Computed values

formula & symmetry & system & method & remark & electron affinity χ [eV] & experiment \\
\hline
α-germanium telluride & R3m & (11-20) facet, 6.2 Å film & GGA-PBE & - & 4.21 & GeTe (R3m): electron affinity = 4.2 eV (2e+20 carriers per cm³, from Al-Al2O3-GeTe junction, tunnelling) \\
GeSb2Se4 & R3m & 2D sheet, 1 layer & optB86b-vdW & doubtful & 4.91 & - \\
ilmenite CdTiO3 & R-3 & (10-11) surface, 17.3 Å film & revPBE & - & 2.86 & - \\
alumina (Al2O3) & - & (100)-oriented slab, about 12 Å thick, with Ga for the outermost Al & GGA-PBEsol & - & 3.51 & - \\
zinc germanium nitride (ZnGeN2) & R3m & (11-20) facet, 6.4 Å film & GGA-PBE & - & 4.94 & - \\
GaScO3 & R3c & (11-20) facet, 5.2 Å film & GGA-PBEsol & - & 3.65 & - \\
Cd2CaAs2 & P-3m1 & (11-20) facet, 6.7 Å film & PBE0@PBE & - & 3.71 & - \\
Mg2HgSeTe2 & Imm2 & (100) facet, 6.7 Å film & PBEsol+D3 & - & 3.54 & - \\
rock-salt PbSe & Fm-3m & (110) surface, 11.0 Å film & r²SCAN+rVV10 & - & 4.32 & PbSe (Fm-3m): electron affinity = 4.2 eV \\
KH2N & P42/ncm & (100) facet, 7.4 Å film & GGA-PBEsol & - & 1.26 & - \\
BeSnP2 & - & (110) film, about 10 Å thick (on the ordered crystal's own axes), with As for the outermost P & HSE06@PBE & - & 4.39 & - \\
ordered In0.8Al0.2P0.4As0.6 & I-4m2 & (100) facet, 8.4 Å film & PBEsol0 & - & 3.47 & - \\